Computed values

compound; space group; functional; result
ScIrAs; P-62m; r²SCAN; "average QTAIM atomic volume of Sc 10.6 Å3; average QTAIM atomic volume of Ir 20.4 Å3; average QTAIM atomic volume of As 18.2 Å3"
NiPSe; P21/c, #14; r²SCAN; "average QTAIM atomic volume of Ni 10.9 Å3; average QTAIM atomic volume of P 16.6 Å3; average QTAIM atomic volume of Se 20.4 Å3"
Mg3Fe2Ga; Fd-3m; r²SCAN; "average QTAIM atomic volume of Mg 9.0 Å3; average QTAIM atomic volume of Fe 27.9 Å3; average QTAIM atomic volume of Ga 21.1 Å3"
Nb2NiTe5; Cmcm, #63; r2SCAN+rVV10; "average QTAIM atomic volume of Ni 13.7 Å3; average QTAIM atomic volume of Nb 15.0 Å3; average QTAIM atomic volume of Te 34.2 Å3"
Mg4Rh5Ga; P4/mmm, #123; r²SCAN; "average QTAIM atomic volume of Mg 5.1 Å3; average QTAIM atomic volume of Rh 22.6 Å3; average QTAIM atomic volume of Ga 11.3 Å3"
Ca2Au15Sb2; R-3m; r²SCAN; "average QTAIM atomic volume of Ca 14.3 Å3; average QTAIM atomic volume of Au 20.6 Å3; average QTAIM atomic volume of Sb 24.6 Å3"
BaNiCuSi; P-6m2, #187; r²SCAN; "average QTAIM atomic volume of Ba 28.6 Å3; average QTAIM atomic volume of Ni 16.5 Å3; average QTAIM atomic volume of Cu 16.2 Å3; average QTAIM atomic volume of Si 20.5 Å3"
MnPtGa; P-6m2, #187; r²SCAN; "average QTAIM atomic volume of Mn 11.4 Å3; average QTAIM atomic volume of Pt 20.8 Å3; average QTAIM atomic volume of Ga 13.6 Å3"
CrNi3Ir; P21/m; r²SCAN; "average QTAIM atomic volume of Cr 10.1 Å3; average QTAIM atomic volume of Ni 10.7 Å3; average QTAIM atomic volume of Ir 16.6 Å3"
CoRu4Ga5; P4/mmm, #123; r²SCAN; "average QTAIM atomic volume of Co 12.3 Å3; average QTAIM atomic volume of Ru 16.1 Å3; average QTAIM atomic volume of Ga 11.0 Å3"
AgBiSnS3; P21/m, #11; r2SCAN+rVV10; "average QTAIM atomic volume of Ag 18.1 Å3; average QTAIM atomic volume of Bi 22.2 Å3; average QTAIM atomic volume of Sn 23.5 Å3; average QTAIM atomic volume of S 27.3 Å3"
MnPt5Cu2; I4/mmm, #139; r²SCAN; "average QTAIM atomic volume of Mn 9.5 Å3; average QTAIM atomic volume of Pt 16.8 Å3; average QTAIM atomic volume of Cu 10.2 Å3"
TlCu3S3; Pm-3n, #223; r²SCAN; "average QTAIM atomic volume of Tl 28.1 Å3; average QTAIM atomic volume of Cu 12.8 Å3; average QTAIM atomic volume of S 22.3 Å3"
La5AgGa2; I4/mcm, #140; r²SCAN; "average QTAIM atomic volume of La 29.4 Å3; average QTAIM atomic volume of Ag 36.9 Å3; average QTAIM atomic volume of Ga 29.8 Å3"
ScNiRuZn; Pmmm, #47; r²SCAN; "average QTAIM atomic volume of Sc 9.5 Å3; average QTAIM atomic volume of Ni 14.7 Å3; average QTAIM atomic volume of Ru 18.9 Å3; average QTAIM atomic volume of Zn 12.9 Å3"
SrAg2NpBr8; P-1, #2; r2SCAN+U; "average QTAIM atomic volume of Ag 24.3 Å3; average QTAIM atomic volume of Sr 20.4 Å3; average QTAIM atomic volume of Np 19.7 Å3; average QTAIM atomic volume of Br 39.6 Å3"